1. clean Mo(110) surface after addition of 4.8 Cl/nm², recoil ejection of MoCl2 from the surface, recoil of 9.885 eV along the outward normal given to the entire MoCl$_{2}$ group with the ligands it shares with neighbours, 10 Mo–Mo and 4 Cl–Mo surface bonds, Mo 1.82 Å beneath the top atom, cell area 0.84 nm², 0 K, one trajectory: r2SCAN molecular dynamics max. displacement in the slab as the MoCl$_{2}$ group gets clear 0.20 angstrom
2. fully H-terminated Si(110) surface dosed with a further 1.6 H atoms per nm², recoil ejection of SiH2 from the surface, SiH$_{2}$ group with 2 Si–Si bonds to the solid and its Si at 1.30 Å below the outermost atom, launched as a whole with 6.839 eV along the outward normal, 1.25 nm² surface cell, T = 0 K, single trajectory: r2SCAN molecular dynamics max. displacement in the slab as the SiH$_{2}$ group gets clear 0.60 angstrom